Simulation summary

formula & system & method & remark & result \\
\hline
methylated amorphous SiO2 (a model of SiOCH), with 2.8 Si-CH3 and 1.4 OH per nm² & reaction MoOF4 → MoOF3* + F* (opening one of the surface's Si-O bonds), 1.45 nm² cell, gas at 10 Pa & transition-state theory on optB88-vdW//r²SCAN+rVV10 & r2SCAN+rVV10 missed its lab check on sticking probabilities; a higher saddle may lie on the way; one patch of a glass that a learned potential made; the product can fall back, so it assumes a further step that takes 1 s; the slab may have a lower form; with estimated vibrations & log10(net TOF / s⁻¹) at 150 °C, without competing reactions -12.4; log10(net TOF / s⁻¹) at 250 °C, without competing reactions -12.7; log10(net TOF / s⁻¹) at 350 °C, without competing reactions -12.8; log10(net TOF / s⁻¹) at 450 °C, without competing reactions -13.0 \\
bare (0001) face of ruthenium & reaction Ru(EtCp)(dmpd) → C14H19Ru* + H* (by C-H scission; Ru(EtCp)(dmpd) = (2,4-dimethylpentadienyl)(ethylcyclopentadienyl)ruthenium) at a full inhibitor layer of aniline (bound by aniline → C6H6N* + ½ H2; 1.9 per nm²), 1.57 nm² cell, gas at 10 Pa & transition-state theory on rev-vdW-DF2//r²SCAN+rVV10 & not checked against measurements; assumes that the H is carried off; with estimated vibrations & log10(net TOF / s⁻¹) at 150 °C, without competing reactions 4.1; log10(net TOF / s⁻¹) at 250 °C, without competing reactions 3.8; log10(net TOF / s⁻¹) at 350 °C, without competing reactions 3.2 \\
amorphous Al$_2$O$_3$ film surface with an areal OH density of 7.2/nm² & reaction O-H* + Hf(NMe2)4 → O-Hf(NMe2)3* + HNMe2 (Hf(NMe2)4 = tetrakis(dimethylamido)hafnium) at a full inhibitor layer of aniline (bound by aniline + OH* → C6H6N* + H2O; 4.5 per nm²), 1.11 nm² cell, gas at 10 Pa & transition-state theory on r²SCAN+rVV10 & not checked against measurements; from a constrained structure, not a true saddle; one patch of a glass that a learned potential made; the final products' energy is unknown; the slab has a lower form; with estimated vibrations & log10(net TOF / s⁻¹) at 150 °C, without competing reactions -117.3; log10(net TOF / s⁻¹) at 250 °C, without competing reactions -96.0; log10(net TOF / s⁻¹) at 350 °C, without competing reactions -81.4 \\
amorphous HfO2 with 6.7 OH per nm² & reaction APTES → C9H22NO3Si* + H* (by N-H scission; APTES = (3-aminopropyl)triethoxysilane), 1.19 nm² cell, gas at 10 Pa & transition-state theory on optB88-vdW//r²SCAN+rVV10 & r2SCAN+rVV10 missed its lab check on sticking probabilities; a by-product's leaving isn't counted; a higher saddle may lie on the way; an unconfirmed saddle; one patch of a glass that a learned potential made; the product can fall back, so it assumes a further step that takes 1 s; with estimated vibrations & log10(net TOF / s⁻¹) at 150 °C, without competing reactions -10.9; log10(net TOF / s⁻¹) at 250 °C, without competing reactions -8.8; log10(net TOF / s⁻¹) at 350 °C, without competing reactions -8.1; log10(net TOF / s⁻¹) at 450 °C, without competing reactions -9.3 \\
amorphous Si$_3$N$_4$, surface groups: 4.3 NH$_2$/nm² + 4.3 NH/nm² & reaction N-H* + IiPr → N* and (IiPr·H)* (IiPr = 1,3-diisopropylimidazol-2-ylidene), 2.33 nm² cell, gas at 10 Pa & transition-state theory on ωB97M-V//r²SCAN+rVV10 & r2SCAN+rVV10 missed its lab check on sticking probabilities; its edge-sharing tetrahedra may be unusually reactive; one patch of a glass that a learned potential made; the product can fall back, so it assumes a further step that takes 1 s; the slab has a lower form & log10(net TOF / s⁻¹) at 150 °C, without competing reactions -5.5; log10(net TOF / s⁻¹) at 250 °C, without competing reactions -7.1; log10(net TOF / s⁻¹) at 350 °C, without competing reactions -8.2; log10(net TOF / s⁻¹) at 450 °C, without competing reactions -9.0 \\
bare (110) face of tungsten & reaction HfCp(NMe2)3 → Hf(C5H5)(NMe2)2* + NMe2* (HfCp(NMe2)3 = (cyclopentadienyl)tris(dimethylamido)hafnium) at a full inhibitor layer of butylphosphonic acid (bound by BuPO3H2 → PC4H10O3* + ½ H2; 5.4 per nm²), 1.48 nm² cell, gas at 10 Pa & transition-state theory on r²SCAN+rVV10 & not checked against measurements; a surface atom is drawn up, over an unknown barrier; from a constrained structure, not a true saddle; the final products' energy is unknown; with estimated vibrations & log10(net TOF / s⁻¹) at 150 °C, without competing reactions -120.4; log10(net TOF / s⁻¹) at 250 °C, without competing reactions -98.8; log10(net TOF / s⁻¹) at 350 °C, without competing reactions -84.0 \\
clean TiN(100) & reaction [CH3O]* + Ru(EtCp)(dmpd) → dmpd* + [CH3O]Ru(EtCp) (Ru(EtCp)(dmpd) = (2,4-dimethylpentadienyl)(ethylcyclopentadienyl)ruthenium) at a full inhibitor layer of trimethoxy(propyl)silane (bound by Si(nPr)(OMe)3 → SiC5H13O2* + CH3O*; 1.7 per nm²), 1.78 nm² cell, gas at 10 Pa & transition-state theory on rev-vdW-DF2//r²SCAN+rVV10 & not checked against measurements; from a constrained structure, not a true saddle; its electronic state is in doubt; the final products' energy is unknown; with estimated vibrations & log10(net TOF / s⁻¹) at 150 °C, without competing reactions -58.5; log10(net TOF / s⁻¹) at 250 °C, without competing reactions -47.6; log10(net TOF / s⁻¹) at 350 °C, without competing reactions -40.2 \\